DFT results

bare W(100), one impact of a neutral 8 eV He atom, incident along the normal, on a line that passes 1.86 Å from W at the top and 1.91 Å from W at the top, slab at 0 K, depths below the host's highest atom, negative above it; r2SCAN molecular dynamics (remark: one trajectory, not a mean); depth of the projectile (at 0.7 fs) -2.97 Å; depth of the projectile (at 4 fs) -2.32 Å; depth of the projectile (at 7.4 fs) -1.67 Å; depth of the projectile (at 10.9 fs) -1.03 Å; depth of the projectile (at 14.7 fs) -0.38 Å; depth of the projectile (at 19.3 fs) 0.25 Å
initially clean Si(100)-p(2×2) buckled-dimer surface with F at a coverage of 13.5 × 10¹⁴ cm⁻², one impact of a neutral 25 eV Ar atom, incident along the normal, on a line that passes 1.99 Å from F 0.9 Å above the top and 1.23 Å from F 0.2 Å below the top, slab at 0 K, depths below the host's highest atom, negative above it; r2SCAN molecular dynamics (remark: one trajectory, not a mean); depth of the projectile (at 1.2 fs) -3.55 Å; depth of the projectile (at 7.1 fs) -2.90 Å; depth of the projectile (at 13 fs) -2.25 Å; depth of the projectile (at 19 fs) -1.60 Å; depth of the projectile (at 25.4 fs) -0.96 Å; depth of the projectile (at 28.2 fs) -0.70 Å
graphite(0001), one impact of a neutral 14 eV Ar atom, incident at 60° from the normal, on a line that passes 1.38 Å from C at the top and 1.31 Å from C at the top, slab at 0 K, depths below the host's highest atom, negative above it; r2SCAN molecular dynamics (remark: one trajectory, not a mean); depth of the projectile (at 43.9 fs) -1.95 Å; depth of the projectile (at 51.4 fs) -1.91 Å; depth of the projectile (at 70.5 fs) -2.13 Å; depth of the projectile (at 89.8 fs) -2.59 Å; depth of the projectile (at 118.5 fs) -3.37 Å; depth of the projectile (at 137.7 fs) -3.90 Å
pristine Pt(111), one impact of a neutral 6.8 eV Xe atom, θ_i = 45° from the normal, impact parameters b_1 = 1.61 Å and b_2 = 1.20 Å (both top-layer Pt), T_s = 0 K, depth = 0 at the topmost host atom, negative above; r2SCAN molecular dynamics (remark: one trajectory, not a mean); depth of the projectile (at 1.3 fs) -4.27 Å; depth of the projectile (at 24 fs) -3.76 Å; depth of the projectile (at 44.4 fs) -3.30 Å; depth of the projectile (at 64.8 fs) -2.83 Å; depth of the projectile (at 85.6 fs) -2.39 Å; depth of the projectile (at 103.6 fs) -2.08 Å
m-HfO2(-111) fluorinated to 18.3 F atoms/nm², one impact of a neutral 35 eV Ar atom, incident along the normal, aimed at a point 0.1 Å from the highest Hf atom, on a line that passes 0.54 Å from F 1.8 Å above the top and 0.10 Å from Hf at the top, slab at 0 K, depths below the host's highest atom, negative above it; r2SCAN molecular dynamics (remark: one trajectory, not a mean); depth of the projectile (at 1 fs) -4.95 Å; depth of the projectile (at 6 fs) -4.30 Å; depth of the projectile (at 11 fs) -3.65 Å; depth of the projectile (at 16.5 fs) -3.01 Å; depth of the projectile (at 19.1 fs) -2.77 Å; depth of the projectile (at 24.9 fs) -2.38 Å